DFT (r2SCAN) run on L12 VPd3 (remark: not the ground state; without LO-TO splitting) finished: highest optical phonon frequency at Γ = 211 cm^-1